First-principles data

compound & space group & functional & electron band mass [mₑ] \\
\hline
Fr2Cs6Te3Se & Fmm2 & SCAN & 0.32 \\